Formula	Theory	Result
Cu2(acetylenedicarboxylate)(acetylenedicarboxylate)(dabco)	PBE-D4	CF₄ binding energy 19.9 kJ/mol; NF₃ binding energy 17.0 kJ/mol; largest cavity diameter 6.89 Å; D_f 5.8 Å
Rh2(bicyclopentanedicarboxylate)(difluoroterephthalate)(tetrazine)	r²SCAN-D4	CF₄ binding energy 22.8 kJ/mol; NF₃ binding energy 22.7 kJ/mol; theoretical density 1.02 g/cm^3; D_f 4.7 Å
Rh₂(but-2-ynedioate)₂(1,4-diazabicyclo[2.2.2]octane)	PBE-D3	CF₄ binding energy 19.3 kJ/mol; theoretical density 1.09 g/cm^3; largest cavity diameter 6.99 Å; D_f 5.7 Å